At the LAK on r²SCAN geometries level, an O atom (bonded to 2 In and 1 Zn at 1.89 to 2.14 Å) in a-InGaZnO₄ obtained at a quenching rate of 3 K ps⁻¹ (undefected host, quenched structure no. 4) (remark: such values missed their lab check; a learned potential made the glass) shows an oxygen-17 quadrupolar coupling C_Q of 5.06 MHz.
According to HSE06 on r²SCAN geometries, an O atom (bonded to 1 Ga and 2 Zn; 3.54 Å from the defect) at an O vacancy (charge +2; the missing O was bonded to 1 Ga and 3 Zn; nearest metals Ga at 2.1 Å, Zn at 2.2 Å, Zn at 2.2 Å, Zn at 2.2 Å and Ga at 3.0 Å) in amorphous Ga-Zn-O with Ga:Zn = 1:1 (remark: such values missed their lab check; a learned potential made the glass; includes a lasting rearrangement of the glass) has an oxygen-17 quadrupolar coupling C_Q of 5.48 MHz.
According to r2SCAN, an O atom (bonded to 1 In, 1 Ga and 1 Zn at 1.83 to 2.10 Å) in amorphous In-Ga-Zn-O (In:Ga:Zn = 4:1:1) (undefected host, quenched structure no. 3) (remark: such values missed their lab check; a learned potential made the glass) has an oxygen-17 quadrupolar coupling C_Q of 4.77 MHz and an electric-field-gradient (EFG) asymmetry η of 0.87.
At the LAK on r²SCAN geometries level, an O atom (bonded to 4 In at 2.06 to 2.29 Å) in amorphous In-Ga-Zn-O (In:Ga:Zn = 5:1:6) (undefected host, quenched structure no. 1) (remark: such values missed their lab check; a learned potential made the glass) shows an oxygen-17 quadrupolar coupling C_Q of 2.38 MHz.
According to LAK on r²SCAN geometries, an O atom (bonded to 2 In and 2 Zn at 1.93 to 2.31 Å) in amorphous In-Ga-Zn oxide (In:Ga:Zn = 2:2:1) (defect-free, quenched sample 1) (remark: such values missed their lab check; a learned potential made the glass) has an oxygen-17 quadrupolar coupling C_Q of 2.77 MHz.
At the r2SCAN level, an O atom (bonded to 2 In and 2 Ga; 3.80 Å from the defect) at an O vacancy (charge +2; the missing O was bonded to 4 In; nearest metals In at 2.3 Å, In at 2.3 Å, In at 2.6 Å, In at 2.6 Å and In at 3.3 Å) in amorphous In-Ga-Zn oxide (In:Ga:Zn = 4:2:3) (remark: such values missed their lab check; a learned potential made the glass) shows an oxygen-17 quadrupolar coupling C_Q of -2.13 MHz and an electric-field-gradient (EFG) asymmetry η of 0.82.
At the LAK on r²SCAN geometries level, an O atom (bonded to 2 In and 2 Zn; to 1 In and 2 Zn without the defect; 3.06 Å from the defect) at an O vacancy holding one H (charge +1; as H on metal; the missing O was bonded to 2 In and 2 Zn; nearest metals In at 1.9 Å, Zn at 2.5 Å, In at 2.6 Å, Zn at 3.0 Å and Zn at 3.4 Å) in amorphous In-Ga-Zn oxide (In:Ga:Zn = 1:1:2) (remark: such values missed their lab check; a learned potential made the glass) shows an oxygen-17 quadrupolar coupling C_Q of 4.53 MHz.
According to r2SCAN, an O atom (bonded to 4 In at 2.05 to 2.30 Å) in amorphous In-Ga-Zn-O (In:Ga:Zn = 10:1:1) (undefected host, quenched structure no. 4) (remark: such values missed their lab check; a learned potential made the glass) has an oxygen-17 quadrupolar coupling C_Q of 1.83 MHz and an electric-field-gradient (EFG) asymmetry η of 0.58.
At the HSE06 on r²SCAN geometries level, an O atom (bonded to 1 In and 3 Zn; to 1 In and 4 Zn without the defect; 3.40 Å from the defect) at an O vacancy holding one H (charge -1; as H on metal; the missing O was bonded to 4 Zn; nearest metals Zn at 1.3 Å, Zn at 1.7 Å, Zn at 1.7 Å, Zn at 2.8 Å and In at 3.3 Å) in amorphous In-Zn-O with In:Zn = 1:3 (remark: such values missed their lab check; a learned potential made the glass; it may ionize in a larger cell; metals trap two of the electrons, and in HSE06 such forms are almost never as stable as charge +1; includes a lasting rearrangement of the glass) shows an oxygen-17 quadrupolar coupling C_Q of 5.50 MHz.
At the r2SCAN level, an O atom (bonded to 1 Ga and 3 Zn; 3.09 Å from the defect) at an O vacancy (charge 0; the missing O was bonded to 2 In, 1 Ga and 1 Zn; nearest metals Ga at 1.7 Å, In at 2.1 Å, In at 2.4 Å, Zn at 2.7 Å and Zn at 2.9 Å) in amorphous In-Ga-Zn-O (In:Ga:Zn = 2:1:3) (remark: such values missed their lab check; a learned potential made the glass; it may ionize in a larger cell) shows an oxygen-17 quadrupolar coupling C_Q of 1.73 MHz and an electric-field-gradient (EFG) asymmetry η of 0.20.
According to r2SCAN, an O atom (bonded to 2 Ga and 2 Zn; 3.94 Å from the defect) at interstitial H (charge -1; as H on metal; nearest metals Ga at 1.6 Å, Ga at 2.1 Å, Ga at 2.9 Å, Zn at 3.1 Å and Zn at 3.2 Å) in amorphous Ga-Zn-O with Ga:Zn = 2:1 (remark: such values missed their lab check; a learned potential made the glass; usually not the lowest form at this charge; includes a lasting rearrangement of the glass) has an oxygen-17 quadrupolar coupling C_Q of -3.92 MHz and an electric-field-gradient (EFG) asymmetry η of 0.13.
At the LAK on r²SCAN geometries level, an O atom (bonded to 1 In and 3 Zn; 3.61 Å from the defect) at interstitial H (charge -1; as a hydroxyl; nearest metals Zn at 2.5 Å, Zn at 2.6 Å, Zn at 2.7 Å, In at 2.8 Å and Zn at 3.0 Å) in amorphous In-Zn oxide (In:Zn = 1:1) (remark: such values missed their lab check; a learned potential made the glass; it may ionize in a larger cell; metals trap two of the electrons, and in HSE06 such forms are almost never as stable as charge +1; includes a lasting rearrangement of the glass; the sign means little, as η is near 1) shows an oxygen-17 quadrupolar coupling C_Q of -1.96 MHz.